First-principles data

crystal, case, theory, dNN(Re–O) at q = 0 [Å], displacement of Re from the lattice site in charge state 0 [Å], dNN(Re–O) at q = -1 [Å], displacement of Re from the lattice site in charge state -1 [Å], dNN(Re–O) at q = -2 [Å], displacement of Re from the lattice site in charge state -2 [Å]
zircon (ZrSiO₄), rhenium atom occupying a zirconium lattice site, DFT-HSE06, 2.02, 0.35, 2.07, 0.39, 2.10, 0.63